Simulation summary

AlTaCSi (R3m), germanium replacing silicon (GeSi), on 1 of 7 sublattice sites by PBE → lattice constant a 3.056 Å, lattice parameter c 19.87 Å, average nearest-neighbor distance at the 12-coordinate dopant site 2.931 Å, lattice volume change on a per-atom basis 0.556 %